According to rVV10, LaHI2 (space group P63/mmc, hexagonal) has a bulk elastic modulus of 26 GPa.

According to MACE-MPA-0 (machine-learned potential), ordered SrSi1.5Ge0.5O5 (space group P-1, triclinic) (remark: without LO-TO splitting) has a highest-frequency Γ mode without LO–TO splitting of 929 cm-1.

At the PET-OMat-S (machine-learned potential) level, PbS2 (space group I4/mcm) shows a ΔEf of -0.3 eV atom⁻¹.

At the r2SCAN meta-GGA level, Pb2SeS (space group C2/m) (remark: doubtful) shows a harmonic mean of the directional hole effective masses of 0.144 m0.

According to HSE06+BSE, ilmenite-type calcium stannate (+2% equibiaxial strain in (0001), other strain components zero) has a refractive index at λ = 589 nm from the Bethe–Salpeter equation of 2.047.

According to LAK, YLaIrZn (space group F-43m) has a DOS within ~0.2 eV of EF of 0.514 states/eV per atom and a mean Fermi speed of 5.981 10⁵ m/s.

At the HSE06 hybrid DFT level, CaYTiPt2 (space group I-4m2) shows a bulk elastic modulus of 96 GPa.

According to DFT-LDA, AgRhWV (space group Pmmm, orthorhombic) has a ΔEf of 0.2 eV atom⁻¹.

At the DFT (PBEsol) level, W3MoC4 (space group Cmm2) shows a θD from the mean sound velocity of 683.9 K.

According to HSE06 hybrid DFT, Ti3Pb (space group Cmcm) has a V/N of 18 Å^3/atom.

At the LAK level, Tl2SBr6 (space group Fm-3m) shows a ΔEf of -0.6 eV atom⁻¹.

According to DFT (PBEsol), SnCs2BrI3 (space group Immm, orthorhombic) (remark: without LO-TO splitting) has a highest-frequency Γ mode without LO–TO splitting of 110 cm-1.

According to r2SCAN meta-GGA, SnTlScBr6 (space group P312, trigonal) (+1.5% [1-100] uniaxial strain) has a V/N of 36 Å^3/atom.

According to B3LYP, Cu3K2CsAs2 (space group R-3m, rhombohedral) (at a pressure of 8 GPa) has a theoretical minimum direct energy gap of 2.087 eV.

According to HSE06 hybrid DFT, Sn3Rh3Zr3Li2Na (space group Imm2, orthorhombic) (at a pressure of 6 GPa) has a longest Na bond length in the first coordination shell of 2.809 Å and a relative volume variation of -4.026 %.

At the DFT (PBEsol) level, Cd5MgSe6 (space group R3, rhombohedral) shows a lowest ω_opt(Γ) (< 0 if imaginary) of 34.19 cm-1.

According to PET-MAD-S 1.6 (machine-learned potential), Mg5ZnO6 (space group P4/mmm) (at 1.5 GPa) has a V/N of 9 Å^3/atom.

According to MS2, AlInTi2C (space group P4/mmm, tetragonal) (same cell size and shape as Sc2InAlC) has a DOS within ~0.2 eV of EF of 0.919 states/eV per atom.

According to r2SCAN meta-GGA, ordered Sn0.125Si0.875C (space group R3m, rhombohedral) has a harmonic mean of the directional hole effective masses of 0.603 m0.

At the DFT-LDA level, ordered W1.5Mo1.5Al (space group P-4m2, tetragonal) shows a DOS within ~0.2 eV of EF of 0.862 states/eV per atom.

At the HSE06 hybrid DFT level, AcKTe2 (space group R-3m, rhombohedral) shows a V/N of 42 Å^3/atom.

At the r2SCAN meta-GGA level, CsPbBr3 (space group I4/mcm) (+1.6% biaxial strain in the (110) plane) shows a mean clamped-ion dielectric constant of 3.953 and a mean long-wavelength refractive index of 1.988.

According to PET-MAD-S 1.6 (machine-learned potential), MgRb2I4 (space group I4/mmm, tetragonal) has a lowest ω_opt(Γ) (< 0 if imaginary) of 25.30 cm-1.

According to HSE06 hybrid DFT, Au9Pt2Ni (space group C2/m, monoclinic) (ε_biax = +1.5% in the (001) plane) has a DOS within ~0.4 eV of EF of 0.360 states/eV per atom, a strain-induced change in total energy of 4.314 meV/atom and a half-trace of the in-plane stress tensor (compression negative) of 2.504 GPa.

At the DFT (PBEsol) level, ScGe2 (space group Cmcm) (+2.4% uniaxial strain along [001]) shows a DOS within ~0.2 eV of EF of 0.376 states/eV per atom, a strain-induced change in total energy of 5.052 meV/atom and a stress along the uniaxial loading direction (positive for tension) of 3.734 GPa.

At the DFT (PBEsol) level, ordered Si0.5Ge0.125Sn0.375 (space group Pmm2, orthorhombic) (at a pressure of 2 GPa) shows a lowest ω_opt(Γ) (< 0 if imaginary) of 51.76 cm-1.

At the r2SCAN meta-GGA level, SnIn7Au2 (space group P1, triclinic) shows a ρ_calc of 8.759 g/cm3, a nearest-neighbor distance averaged over all atoms of 2.846 Å, a lattice constant a of 6.291 Å, a unit-cell parameter b of 6.436 Å, a lattice constant c of 6.907 Å and an average distance between Sn and its 4 nearest neighbours of 2.984 Å.

According to DFT (PBEsol), GaIn3YN5 (space group R3m, rhombohedral) has a lowest ω_opt(Γ) (< 0 if imaginary) of 39.06 cm-1, a mean phonon thermal conductivity κph at a temperature of 300 K of 30.20 W/mK, a κ_lat ⊥ c at 300 K of 37.28 W/mK and a κl,avg (300 K, no isotope scattering) of 30.58 W/mK.

According to r2SCAN+rVV10, ordered Si1.5Ge1.5N4 (space group R-3m, rhombohedral) has a V/N of 9 Å^3/atom.

According to r2SCAN meta-GGA, Ag3LiNa2C6 (space group R32, rhombohedral) has a theoretical minimum direct energy gap of 2.689 eV.

According to vdW-DF-cx, BBr3 (boron tribromide) (space group P63/m, hexagonal) (at a pressure of 3 GPa) has a theoretical minimum direct energy gap of 3.161 eV.

At the mBEEF level, RaTe3 (space group P-421m, tetragonal) shows an average electron effective mass of 0.59 m0.